Computed values

formula	space group	system	functional	remark	result	expt.
Nb6Mo5Mn	Immm	-	SevenNet-l3i5 (machine-learned potential)	-	atomic volume 16.7 Å³ per atom	-
NbW6Mo	Cmmm	Ta substituting for Nb, 1 in 4	r2SCAN	-	substitutional energy -0.13 eV	-
Mg$_{2}$YGa$_{4}$	C2/c	(001)-oriented surface, slab thickness = 8.7 Å	GAM	-	calculated bandgap energy 0.00 eV	-
Ga$_{3}$Al$_{2}$B$_{3}$P$_{8}$	P222	Si-on-Ga substitution (SiGa) (site 2 of 2), sublattice concentration 1/6	MACE-MPA-0+D3(BJ) (machine-learned potential)	-	substitutional energy 0.01 eV	-
La4AgAl	P4/mmm	(110) surface, 5.4 Å film	r2SCAN	-	average DOS within approximately ±0.2 eV of the Fermi level 1.037 states/eV per atom	-
AuAg$_{14}$Bi	Amm2	neutral interstitial O (O$_{i}$), 32-atom host supercell	r2SCAN+rVV10	-	average DOS within approximately ±0.4 eV of the Fermi level 0.274 states/eV per atom	-
Re$_{3}$Ru	Imm2	(100)-oriented surface, slab thickness = 5.5 Å	r2SCAN	-	average nearest-neighbour interatomic distance 2.527 angstrom; extent of the slab's atomic coordinates along the surface normal 3.915 angstrom; smallest interatomic separation 2.502 angstrom	-
ordered LaCo$_{2}$Si$_{0.5}$Ge$_{0.5}$N	Amm2	-	r2SCAN	-	average DOS within approximately ±0.4 eV of the Fermi level 0.604 states/eV per atom; spin polarisation in the vicinity of the Fermi level -26.95 %; shear modulus (VRH average) 75.99 GPa; VRH Young's modulus 194.4 GPa; max. atomic spin moment m$_{s}$ 1.190 μB; enthalpy of mixing ΔH$_{mix}$ from the Cmcm end members LaCo$_{2}$GeN and LaCo$_{2}$SiN -1.826 meV per atom	-
Al$_{2}$S$_{2}$Se	I4$_{1}$md	neutral S-on-Se antisite defect (SSe), supercell size: 40 atoms, reference: pure elements	HSE06	-	ΔE$_{f}$ -0.24 eV	-
PtNi$_{4}$	I4/m	-	LDA	-	net magnetic moment μ 0.55 μ_B/atom	-
Ti$_{3}$Pd$_{4}$	I4/mmm	-	PBEsol	-	average DOS within approximately ±0.2 eV of the Fermi level 0.955 states/eV per atom	-
Cu$_{12}$GaGe$_{3}$	Fmm2	-	r2SCAN	doubtful	enthalpy of mixing ΔH$_{mix}$ from the Pmmn end members Cu$_{3}$Ge and Cu$_{3}$Ga 1.313 meV per atom	-
Hf5TiPdSb	Pmm2	-	LAK	doubtful: it includes the strain energy of another functional's geometry	enthalpy of mixing ΔH$_{mix}$ from the Pm$\bar{3}$ end members Ti$_{6}$PdSb and Hf$_{6}$PdSb 14.04 meV per atom	-
SrHfPt	P4/nmm	(100) surface, 7.0 Å film	MS0	doubtful: it includes the strain energy of another functional's geometry	surface energy per unit area 1.20 J m⁻²	-
TiRh$_{3}$	Pm$\bar{3}$m	Re-on-Ti substitution (ReTi), sublattice concentration 1/8	r2SCAN+SOC	-	average DOS within approximately ±0.4 eV of the Fermi level 0.712 states/eV per atom	-
ordered Hf$_{0.75}$Ti$_{0.25}$P	-	slab model of the (11$\bar{2}$0) surface, ~7 Å thick	WC	-	average DOS within approximately ±0.2 eV of the Fermi level 0.599 states/eV per atom	-
LaPdIn$_{4}$Ga$_{2}$	P4/mmm	neutral interstitial O (O$_{i}$), supercell size: 32 atoms, reference: pure elements	r2SCAN+D3(BJ)	-	ΔE$_{f}$ -2.66 eV	-
Cd$_{6}$S$_{2}$Se$_{3}$Te	P31m	(10$\bar{1}$0)-oriented surface, slab thickness = 12.9 Å	PBEsol	-	ionization potential (IP) 5.73 eV	-
CoIn$_{8}$	P$\bar{6}$2m	(10$\bar{1}$0)-oriented surface, slab thickness = 6.7 Å	HISS	-	work function φ 4.38 eV	-
ordered Sc$_{0.25}$Ga$_{0.5}$Al$_{0.25}$N	Cmmm	-	HSE06	-	calculated max. energy gap near E$_{F}$ 1.648 eV; calculated energy of the lowest unoccupied state relative to the highest occupied state 1.648 eV	-
Zr$_{5}$RuSb$_{3}$	P6$_{3}$/mcm	Si-on-Sb substitution (SiSb), sublattice concentration 1/12	HSE06	-	substitutional energy -0.12 eV	-
Zr$_{2}$Pd$_{9}$Zn	P4/mmm	Ag-on-Pd substitution (AgPd) (site 4 of 4), sublattice concentration 1/36	HSE06	-	average DOS within approximately ±0.4 eV of the Fermi level 0.241 states/eV per atom	-
Pb$_{2}$CGe	R3m	-	PET-MAD-S 1.6 (machine-learned potential)	without LO-TO splitting	highest phonon wavenumber at q = 0 (without LO–TO splitting) 450 cm-1	-
VO$_{2}$	I4/m	-	LDA	doubtful: it includes the strain energy of another functional's geometry	formation energy from the elements -2.74 eV per atom	VO2 (P21/c): formation enthalpy = -715.5 kJ/mol (298 K)
Hf$_{5}$Sn$_{3}$B$_{4}$N$_{4}$	Cm	-	PBEsol	-	density ρ 9.923 g/cm^3; average nearest-neighbour interatomic distance 2.147 angstrom; cell length a 6.053 angstrom; b 6.053 angstrom; unit-cell parameter c 12.68 angstrom; conventional unit-cell parameter β 103.7 °	-
Ni$_{9}$Ga$_{3}$B$_{2}$C	P$\bar{3}$m1	-	PET-OMat-S (machine-learned potential)	-	formation energy from the elements -0.16 eV per atom	-
Sn$_{3}$Ge$_{7}$Si$_{2}$	P3m1	neutral Ge vacancy (VGe) (site 2 of 7), supercell size: 36 atoms, reference: pure elements	HSE06	doubtful: it includes the strain energy of another functional's geometry	ΔE$_{f}$ 2.71 eV	-
tetragonal BaTiO$_{3}$	P4mm	Sc-on-Ba substitution (ScBa), sublattice concentration 1/8	r2SCAN+SOC	doubtful: it includes the strain energy of another functional's geometry	substitutional energy 0.67 eV	-
Ta$_{2}$TeSe$_{2}$	Pm	-	optB88-vdW	doubtful: it includes the strain energy of another functional's geometry	enthalpy of mixing ΔH$_{mix}$ from the P21/m end members Ta$_{2}$Se$_{3}$ and Ta$_{2}$Te$_{3}$ 12.06 meV per atom	-
MgAg$_{2}$SiS$_{4}$	I$\bar{4}$2m	-	PBEsol	without LO-TO splitting	highest phonon wavenumber at q = 0 (without LO–TO splitting) 496 cm-1	-
Pb$_{2}$HgO$_{2}$Cl$_{2}$	C2/m	(010)-oriented surface, slab thickness = 5.8 Å	PBEsol	-	ionization potential (IP) 5.79 eV	-
BaAuIn3	I4mm	(100) surface, 9.5 Å film	PBEsol	-	surface energy per unit area 0.73 J m⁻²	-